{"compound": "[Ag(C6H5N3)(H2O)3]+ in water", "system": "roughly tetrahedral, singlet, ligand bound by 1 ring N, protonated at ring N; ligand, in any protonation state: benzotriazole", "method": "ωB97M-V/SMD//B3LYP-D4 with no outer waters", "remark": "a structure keeps a stray imaginary mode", "IAO partial charge of Ag [e]": 0.76, "intrinsic atomic orbital charge on the benzotriazole ligand [e]": 0.16, "mean IAO charge of the aqua ligands [e]": 0.03, "most positive IAO partial charge among the hydrogen atoms [e]": 0.428}